Simulation summary

DFT-PBEsol gives H3AlO3 (P2_12_12_1) ((001)-plane biaxial strain: +2%, cell clamped out of plane) a theoretical band-gap energy of 5.32 eV. DFT-PBE predicts that MnFePtPd (Pmmm) (remark: not the ground state) has a density of states N(E) averaged over approximately EF ± 0.2 eV of 1.086 states/eV per atom, an average Fermi velocity of 3.134 10⁵ m/s, a spin polarisation in the vicinity of the Fermi level of -42.47 % and a largest single-site spin moment (m_max) of 3.404 Bohr magnetons.